formula & space group & system & functional & remark & density of states within about 0.4 eV of the Fermi level [states/eV per atom] & net spin moment of the cell [μB] & largest spin moment on one atom [μB] \\
\hline
Ba2SrRuO6 & #148 & fluorine dopant on an oxygen site (F_O), 1 in every 18 substituted & hybrid DFT (HSE06) & not the ground state; doubtful: the cell isn't fully relaxed & 0.019 & 7 & 1.704 \\